DFT results

| crystal | case | functional | highest occupied molecular orbital energy at a separation of 0.5 Å [eV] | highest occupied molecular orbital energy at a separation of 0.6 Å [eV] | highest occupied molecular orbital energy at a separation of 0.7 Å [eV] | highest occupied molecular orbital energy at a separation of 0.8 Å [eV] | highest occupied molecular orbital energy at a separation of 0.9 Å [eV] | highest occupied molecular orbital energy at a separation of 1 Å [eV] |
|---|---|---|---|---|---|---|---|---|
| an isolated pair of neutral Na and In atoms | lowest electronic state found | scalar-relativistic r2SCAN | -6.20 | -6.08 | -5.36 | -4.86 | -4.19 | -4.74 |